Calculated properties

We ran DFT-PBEsol on trigonal W2MoGeC4 (P3m1) (-1% biaxial strain in the (11-20) plane) and found that its lowest optical phonon at the zone centre (negative if imaginary) is 44.05 cm⁻¹.